Formula	System	Functional	Remark	Result
(V_N + H) near the interface of GaN(0001) with overlying Al2SiO5	interface 1 (Al2SiO5 on Ga-polar GaN(0001)), 1.5 Å into the GaN	HISS	one site in one model; the defect moves or rebonds away from this site; includes a wider rearrangement of the stack; the passivant doesn't stay bonded at the defect; its depth differs with its charge; not checked against measurements	passivation reaction energy relative to H2 molecules, with the Fermi level at GaN midgap (negative if exothermic) 0.47 eV
N on C's site with added H near the interface of nitrided SiO2 on the polar faces of 4H-SiC	6.4 Å into the 4H-SiC from interface 1, the Si face, (0001), of 4H-SiC against nitrided SiO2	r²SCAN	one site in one model; not checked against measurements	reaction energy ΔE for passivation with H2 molecules as the atom reservoir (ΔE < 0 if exothermic, EF at midgap in 4H-SiC) 1.65 eV
near-interface C_O with added H in a-SiO2/a-InGaZnO4 (model 2)	6.6 Å from interface 1 on the amorphous InGaZnO4 side	HSE	one site in one model; includes a wider rearrangement of the stack; an unsure charge correction; the passivant doesn't stay bonded at the defect; its depth differs with its charge; not checked against measurements	passivation reaction energy referenced to H2 molecules, with the Fermi level at mid-gap of amorphous InGaZnO4 (negative = exothermic) -2.03 eV
structural model 2 of the Si(001)/SiO2 interface	Si dangling bond (backed by three Si, a model of the Pb1 centre) with added H near the interface, 1.1 angstroms inside the silicon from interface 2	r²SCAN	one site in one model; a lower structure may be missing; the same calculation in HSE06 missed its lab check	passivation energy E_pass vs. molecular H2 (EF = Ev + Eg/2 of Si, exothermic if negative) -0.99 eV
(Si2O)≡Si• + H near the interface of Hf0.5Zr0.5O2/SiO2 on Si(001)	0.5 Å inside the Si from interface 4, where its bottom (001) surface meets SiO2	HISS	one site in one model; a lower structure may be missing; the same calculation in HSE06 missed its lab check	passivation energy E_pass vs. molecular H2 (EF = Ev + Eg/2 of Si, exothermic if negative) -1.44 eV
O vacancy with 2 added H atoms near the amorphous ZrO2/amorphous SiO2 interface	1.2 Å from interface 1 on the amorphous ZrO2 side	HSE	one site in one model; the defect moves or rebonds away from this site; a lower structure may be missing; the passivant doesn't stay bonded at the defect; a nearby site is lower; a lower state of another sort isn't counted; not checked against measurements	passivation reaction energy referenced to H2 molecules, with the Fermi level at mid-gap of amorphous ZrO2 (negative = exothermic) -0.41 eV
H-decorated O vacancy near the interface of amorphous Al2O3 on amorphous In3GaZn2O8	1.3 Å from interface 1 on the amorphous Al2O3 side	r²SCAN	one site in one model; the defect moves or rebonds away from this site; a lower state of another sort isn't counted; a lower structure may be missing; the passivant doesn't stay bonded at the defect; includes a wider rearrangement of the stack; not checked against measurements	passivation reaction energy referenced to H2 molecules, with the Fermi level at mid-gap of amorphous In3GaZn2O8 (negative = exothermic) -1.78 eV
Si vacancy with added 4 H near the interface of HfO2/SiO2 on Si0.75Ge0.25(001) strained to Si	Si0.75Ge0.25 side, 3.1 Å from interface 1, i.e. the upper (001) face of Si0.75Ge0.25 meeting SiO2	HSE	one site in one model; the defect moves or rebonds away from this site; not checked against measurements	passivation reaction energy relative to H2 molecules, with the Fermi level at Si0.75Ge0.25 midgap (negative if exothermic) -3.14 eV